Simulation summary

orthorhombic NbVMoSi (Ama2)
functional: PET-OMat-S (machine-learned potential)
bulk modulus B_0: 191 GPa

tetragonal Ca4GeP (P4/mmm), Sc_Ca defect, substituted fraction x = 1/16
functional: PBEsol
substitutional energy: 0.54 eV

tetragonal LaPd4Se2 (P42/mnm), K_La defect, substituted fraction x = 1/4
functional: HISS
DOS within ~0.4 eV of E_F: 0.377 states/eV per atom

tetragonal Y2Zn2Al (P4/mbm), (100) slab, 10.4 Å slab
functional: r²SCAN
γ_surf: 1.29 J/m^2

orthorhombic Ag2SnTe3 (Fdd2), (010) slab, 13.5 Å slab
functional: HISS
calculated E_g: 1.04 eV
experiment: bulk Ag2SnTe3 (phase not stated): band gap 0.08 eV (thermal gap, transport)

MnP-type MoAs (Pnma)
functional: WC
cell volume per atom: 16.0 Å³ per atom

ZrNb2Mo (P4/mmm), (110) surface, 6.8 Å film
functional: HSE06
remark: doubtful: it includes the strain energy of another functional's geometry
γ_surf: 2.19 J/m^2

hexagonal IrCo2Ni (P-6m2), (11-20) slab, 5.2 Å slab
functional: r²SCAN
electron work function: 4.65 eV

SnGe6Se2S3Te2 (Imm2)
functional: PET-OMat-S (machine-learned potential)
highest phonon frequency at q = 0 for the cell used in the calculation: 259.2 cm⁻¹

monoclinic Zr2MoWSi2 (C2/m)
functional: BLYP
DOS within ~0.4 eV of E_F: 0.536 states/eV per atom

Cs2PdH2 (Pnnm), (001) surface, 16.3 Å film
functional: PBEsol
γ_surf: 0.19 J/m^2

tetragonal Fe3PtNi4 (I4/mmm), Ga_Pt defect, substituted fraction x = 1/4
functional: LDA
remark: doubtful: it includes the strain energy of another functional's geometry
substitutional energy: -0.51 eV